First-principles data

- the gas-phase ligand exchange TiF4 + SiCl(CH3)3 → TiClF3 + SiF(CH3)3: ωB97M-V//ωB97X-D3(BJ) κ_Eck at 100 °C for the highest-lying TS 1, κ_Eck at 200 °C for the highest-lying TS 1, κ_Eck at 300 °C for the highest-lying TS 1, κ_Eck at 400 °C for the highest-lying TS 1
- protonolysis reaction GeCl4(g) + HBr(g) → GeBrCl3(g) + HCl(g): ωB97M-V//ωB97X-D3(BJ) κ_Eck at 100 °C for the highest-lying TS 1.2, κ_Eck at 200 °C for the highest-lying TS 1.1, κ_Eck at 300 °C for the highest-lying TS 1.1, κ_Eck at 400 °C for the highest-lying TS 1